Computed values

Compound	Space group	Method	Spin-orbit split-off energy Δ_SO (r2SCAN) [eV]	Valence-band-edge spin splitting calculated with r²SCAN [meV]	Linear spin-splitting coefficient at the valence band maximum (r2SCAN) [eV Å]	Rashba character of the spin texture around the valence band maximum in r²SCAN [%]	r2SCAN share of the spin texture along one axis near the VBM [%]
chalcopyrite ZnGeAs2	-	r2SCAN with spin-orbit coupling	0.304	0.000	0.17	0.00	50
HgBeSe2	I-42d	r2SCAN with spin-orbit coupling	0.347	16	0.34	0.00	50